Simulation summary

second intermediate in the aqueous oxidation of the Ge-Si bond of GeH(OH)2-SiH3 (a cluster model of SiGe) by H2O2 with HCl, 3 further explicit waters, etchant at 1 mol/L, its parts already together, multistep oxidation; at this point: with the bond broken and nothing in its place by ωB97M-V/SMD//B3LYP-D4 => charge of the central Ge in Knizia's intrinsic atomic orbital scheme 0.50 e, q_IAO(leaving Si) 1.03 e
the second transition state in the aqueous cleavage of the Ge-Ge bond of GeH(GeH3)2-GeH3 (a cluster model of germanium) by NH2O⁻, 3 further explicit waters, etchant at 1 mol/L, direct path with no adduct; at this point: H transfer by ωB97M-V/SMD//B3LYP-D4 => charge of the central Ge in Knizia's intrinsic atomic orbital scheme 0.53 e, q_IAO(leaving Ge) -0.02 e